| formula | symmetry | system | theory | remark | result |
|---|---|---|---|---|---|
| zinc-blende InP | F-43m | Si on In's site next to a vacancy of P, in its lowest form at each charge | HSE06 hybrid DFT | - | Ω_rel at q = 0 -26.2 Å^3; minimum dE_f/dε over defect orientations for biaxial tensile strain in the (001) plane, charge state 0 72 meV/%; maximum dE_f/dε over defect orientations for biaxial tensile strain in the (001) plane, charge state 0 172 meV/%; strain derivative of the defect formation energy for uniaxial stress along [110] (tensile strain positive), charge state 0, minimum over defect orientations -3 meV/%; highest slope of formation energy vs. tensile strain among defect orientations, uniaxial stress along [110], charge 0 157 meV/% |
| antipolar Pbca phase of ZrO2 with Er substituted on 6.25% of the cation sites and 1.56% of the O sites vacant for charge compensation | - | clamped to the polar phase's (111) plane at 0% biaxial strain, in its own lowest orientation, one quasi-random Zr30Er2O63 cell | r2SCAN+rVV10 | - | cell volume per cation 34.04 Å^3; mean of the two in-plane normal stresses (positive in tension) 0.5 GPa |
| Zn3MgSe4 | P-43m, cubic | C-on-Mg substitution, an ordered alloy | r2SCAN with HSE06 band edges | a charge may not be stable | q_min (lowest stable charge state) -2 e |
| protolytic elimination of HCl from WCl4I + HI to form WCl3I2 in the gas phase | - | - | transition-state theory with Eckart tunneling on CCSD(T)//ωB97X-D3(BJ) | the same calculation in ωB97M-V missed its lab check on rates; strong spin-orbit coupling is left out; its basis overbinds saddles with such heavy atoms, so the barrier is probably too low | log₁₀[k∞(100 °C)/(cm³ molec⁻¹ s⁻¹)] -16.0; log₁₀[k∞(200 °C)/(cm³ molec⁻¹ s⁻¹)] -15.5; log₁₀[k∞(300 °C)/(cm³ molec⁻¹ s⁻¹)] -15.2; log₁₀[k∞(400 °C)/(cm³ molec⁻¹ s⁻¹)] -14.9 |
| lead zirconium oxide | Pbam, orthorhombic | Bi-on-Pb substitution, on the 4h site with 8 O neighbours at a mean 2.73 Å | r2SCAN meta-GGA | this charge state isn't settled | nearest-neighbour distance dNN of Bi (neighbour: O), charge +3 2.25 Å; displacement of Bi from the lattice site in charge state +3 0.61 Å; nearest-neighbour distance dNN of Bi (neighbour: O), charge +1 2.21 Å; displacement of Bi from the lattice site in charge state +1 0.22 Å; nearest-neighbour distance dNN of Bi (neighbour: O), charge -5 3.07 Å; displacement of Bi from the lattice site in charge state -5 0.98 Å |
| Cl adsorbed on clean Pd(100), coverage 6.6 nm⁻² | - | removal of one surface atom as Pd(g), 1.21 nm² cell | RPBE//r2SCAN+rVV10 | not checked against measurements; an upper bound; its electronic state is in doubt; r2SCAN+rVV10's magnetism here may be an artefact | minimum removal energy over the sites sampled, any ligands coming from the surface 2.97 eV |
| β-gallia | - | Be-on-Ga substitution, on the Ga site with 4 O neighbours at a mean 1.84 Å, net spin 2 μB at charge +1 and 1 μB at charge 0 | r2SCAN meta-GGA | the same atoms are lower as another defect; one charge would lose its carrier to a band; from an extrapolated curve; such barriers missed their lab check, and real ones can be far lower | classical electron capture barrier at charge +1 from the configuration coordinate diagram 2.33 eV; electron capture barrier from Marcus theory (initial charge state +1) 2.35 eV |
| gallium(III) arsenide | - | C-on-As substitution neighboring a Te-on-As substitution, charge 0, Cs symmetry, local vibrational mode: the 3rd highest of 3, mainly a stretch of Ga-C | r2SCAN meta-GGA | - | mode kinetic energy fraction on the defect C 0.94; kinetic energy fraction of the mode localized on a Ga neighbor at 2.06 Å from the defect C 0.04; displacement angle θ relative to ⟨111⟩ (defect C) 5 ° |
| amorphous 1:3:2 indium-gallium-zinc oxide | - | Zn atom (with a share of the trapped electrons; neighbours O at 1.97, 1.98 and 2.19 Å; nearest metal In at 2.62 Å; 2.77 Å from the defect) at interstitial H (charge -1; as a hydroxyl; nearest metals Zn at 2.4 Å, Ga at 2.4 Å, In at 2.7 Å, Zn at 2.8 Å and Zn at 2.8 Å) | r2SCAN meta-GGA | such values missed their lab check; a learned potential made the glass; metals trap two of the electrons, and in HSE06 such forms are almost never as stable as charge +1 | electric quadrupole interaction constant C_Q(⁶⁷Zn) 25.2 MHz; quadrupolar asymmetry parameter ηQ 0.31 |
| W2C | P-31m | dissolved Cr, rich limits set by the pure elements or spontaneous vacancies, ignoring other compounds | optB86b-vdW on r2SCAN geometries | not checked against measurements | equilibrium Ea for interstitial diffusion from the ground-state site, W-rich 5.00 eV; equilibrium Ea for interstitial diffusion from the ground-state site, C-rich 5.08 eV |
| hydroxylated monoclinic HfO2(-111), with 2.3 terminal OH and 2.3 bridging OH per nm² | - | reaction O-H* + ZrI4 → O-ZrI3* + HI (first ligand exchange), 1.31 nm² cell | HSE06-D3(BJ)//r2SCAN+rVV10 | not checked against measurements; other bonds change too | ΔE_rxn (separated reactants → separated products) -2.29 eV; energy of the adsorbed products relative to the separated reactants, prior to desorption -3.16 eV; volatile by-product desorption energy 0.87 eV |
| amorphous gallium zinc oxide with an atomic Ga:Zn ratio of 2:1 | - | O atom (bonded to 2 Ga and 1 Zn at 1.80 to 1.95 Å), defect-free, quenched sample 4 | r2SCAN with semicore states | such values missed their lab check; a learned potential made the glass | ¹⁷O C_Q 5.70 MHz |
| the gas-phase abstraction Rh(EtCp)(cod) + OH → Rh(cyclo[C(CHCH3)CHCHCHCH])(cod) + H2O | - | cod: 1,5-cyclooctadiene | r2SCAN-D4//ωB97X-D3(BJ) | the same calculation in ωB97M-V missed its lab check on transition metals' reaction enthalpies | molar reaction enthalpy ΔrH at T = 298 K -134.5 kJ/mol |
| the reaction Cu(hfac)(cod)* → Cu(cod)* + hfac* on Al/Cu-terminated θ-CuAl2(101) | - | cod: 1,5-cyclooctadiene, hfac: hexafluoroacetylacetonate | optB88-vdW//rev-vdW-DF2 | the same calculation in rev-vdW-DF2 missed its lab check; it probably has a faster way to split | activation energy from the adsorbed reactant 0.30 eV; Ea,app (from the gas-phase reactant) -2.39 eV |
| hafnium mononitride | Fm-3m, cubic | Pd hopping between interstitial positions | RPBE on r2SCAN geometries | not checked against measurements | barrier to long-range 3D migration 1.20 eV; highest saddle-point energy along the Pd diffusion path relative to bulk Pd 9.37 eV; energy of the true interstitial relative to the lowest-energy configuration, in which it occupies a host site 1.15 eV; direct interstitial hopping barrier (no intermediate substitutional configuration) 0.05 eV |
| conversion of surface-bound cyclo[C(CH2O)CHCHCHCH] to cyclo[C(CHO)CHCHCHCH] by O adatoms, with OH* as co-product, on Rh(100) | - | - | RPBE//rev-vdW-DF2 | not checked against measurements | energy change of the surface reaction, each species adsorbed on its own -0.38 eV |